Simulation summary

crystal  space group  case  method  remark  surface energy per unit area [J m-2]
monoclinic ordered Mg<sub>0.6</sub>Zn<sub>0.4</sub>O (100)  C2/m  film 8.7 angstroms in thickness  DFT-PBE  doubtful: it includes the strain energy of another functional's geometry  2.53